First-principles data

crystal	space group	theory	calculated VBM–CBM gap [eV]
Hg2Zn2S3Se	P3m1	mBJ	1.36